First-principles data

crystal & space group & functional & result \\
\hline
tetragonal Ru$_{4}$Y$_{5}$Ca & P4/mmm, No. 123 & r²SCAN & electrons per atom (filled shells, Y 4d) 2.0; band centre from the Fermi level (filled shells, Y 4d) -1.72 eV; electrons per atom (filled shells, Ru 4d) 7.5; band centre from the Fermi level (filled shells, Ru 4d) -1.53 eV \\
monoclinic Pu$_{2}$BrCl$_{5}$ & Pm, No. 6 & r²SCAN+U & magnetisation 0.55 T \\
tetragonal WCe$_{2}$C$_{2}$ & P4$_{2}$/mnm, No. 136 & r²SCAN & electrons per atom (filled shells, Ce 5d) 2.3; band centre from the Fermi level (filled shells, Ce 5d) -2.60 eV; electrons per atom (filled shells, Ce 4f) 1.1; band centre from the Fermi level (filled shells, Ce 4f) -0.69 eV; electrons per atom (filled shells, W 5d) 4.6; electrons per atom (filled shells, C 2p) 3.1 \\
tetragonal Pr$_{5}$Si$_{3}$ & I4/mcm, No. 140 & r²SCAN & formation energy -0.65 eV per atom \\
CaMn4O6 & P21 & r²SCAN+U & other spins edge below the valence band top 0.55 eV; other spins edge above the conduction band bottom 1.04 eV \\
monoclinic PuIn$_{2}$NiO$_{8}$ & C2/m, No. 12 & r²SCAN+U & volume 12.6 Å³ per atom \\
orthorhombic CmVS$_{3}$ & Pnma, No. 62 & r²SCAN & energy above hull 17 meV/atom; cohesive energy 5.20 eV/atom; density 6.94 g/cm³; net moment 5 μB per formula unit; formation energy with spin-orbit coupling -1.719 eV/atom \\
triclinic C$_{13}$H$_{11}$ClO$_{3}$S & P-1, No. 2 & r²SCAN+rVV10 & electrons per atom (filled shells, C 2p) 2.8; band centre from the valence band top (filled shells, C 2p) -4.45 eV; electrons per atom (filled shells, H 1s) 0.7; band centre from the valence band top (filled shells, H 1s) -5.29 eV; electrons per atom (filled shells, O 2p) 4.7; band centre from the valence band top (filled shells, O 2p) -4.04 eV \\
tetragonal Ti$_{6}$C$_{2}$O & P4$_{2}$/mnm, No. 136 & r²SCAN & states at the Fermi level per eV per atom of its element (Ti 3d) 0.68; states at the Fermi level per eV per atom of its element (C 2p) 0.057; states at the Fermi level per eV per atom of its element (O 2p) 0.037 \\
tetragonal Ir$_{2}$NbZrSr & I-4m2, No. 119 & r²SCAN & wavelength (dip in reflectance) 560 nm; reflectance (dip in reflectance) 39 % \\
tetragonal RhV$_{3}$Nb$_{4}$ & P4/mmm, No. 123 & r²SCAN & states at the Fermi level 0.88 per eV per atom \\
hexagonal Al$_{3}$Sc$_{10}$Sb$_{3}$ & P-62m, No. 189 & r²SCAN & Curie temperature 18 K; mean field temperature 27 K; Curie Weiss temperature 27 K; magnon bandwidth 78 meV \\
tetragonal Ru$_{2}$BaSi$_{2}$ & I4/mmm, No. 139 & r²SCAN & reflectance (450 nm) 37 %; reflectance (550 nm) 39 %; reflectance (633 nm) 40 %; reflectance (650 nm) 39 % \\
trigonal Li$_{2}$PoBr$_{6}$ & P-31m, No. 162 & r²SCAN+rVV10 shifted to the HSE06 gap & refractive index at 589 nm (across c) 2.45; refractive index at 589 nm (along c) 2.36 \\
NaTl2NpCl6 & C2/m & r²SCAN+rVV10 & volume 29.4 Å³ per atom \\
Cr2C & P-31m & r²SCAN & colour CIELAB (L*) 80; colour CIELAB (a*) 0.00; colour CIELAB (b*) 1; colour CIELAB (C*) 1 \\